DFT results

According to PBE+D4, an ultrathin sheet of BiGaCS (space group R3m, No. 160) (1 layer) (remark: doubtful) has an electron affinity of 4.50 eV.

According to GGA-PBE, In3Al2GaP5As (space group P1, No. 1) has an average volume per atom of 23.9 Å3/atom.

According to GGA-PBE, an ultrathin sheet of PbC2O4 (space group P-1, No. 2) (2 layers) has an ionization potential (IP) of 5.64 eV.

At the rSCAN level, the NbWSi4 (100) surface (space group C2/m, No. 12) (8.0 Å film) (remark: doubtful: it includes the strain energy of another functional's geometry) shows an E_surf of 2.08 J/m².

At the GGA-PBEsol level, O_i^× in MoSi2-type OsAl2 (under -1.6% of biaxial strain in the (001) plane, 27-atom cell, Os-rich) (remark: doubtful: it includes the strain energy of another functional's geometry) shows an E_form of -1.40 eV.

According to GGA-PBEsol, Cu3Ni (space group Pm-3m, No. 221) has a density of states within about 0.4 eV of the Fermi energy of 0.552 states/eV per atom.

At the MACE-MPA-0 (machine-learned potential) level, the FeNi2Zn (110) surface (space group Pmmm, No. 47) (8.1 Å film) shows an E_surf of 1.63 J/m².

According to HSE06@PBE, the (110) surface of chalcopyrite LiInTe2 (space group I-42d) (4.6 Å film) has an electron affinity of 3.64 eV.